DFT results

Ti6SnPb (Amm2, no. 38) / DFT-PBEsol / electronic density of states near the Fermi level (within about 0.4 eV) 1.183 states/eV per atom / Voigt–Reuss–Hill shear modulus 39.66 GPa / E_VRH 107.4 GPa / highest zone-center phonon frequency of the computed cell 275.8 1/cm / energy of mixing ΔE_mix (reference states: Ti3Sn and Ti3Pb, both in space group Cmcm) 1.709 meV per atom / Hill-averaged Poisson ratio 0.354